Computed values

compound	space group	case	theory	mean binding energy of the Li [eV]	mean voltage for removing all the Li [V]	swelling with the Li, against the emptied crystal [%]	energy above rivals with all the Li removed [meV per atom]	largest strain on taking out all its Li [%]
LiMnO4Rh	P4122	element: Li	r2SCAN+U	4.57	4.57	-0.3	175	0.5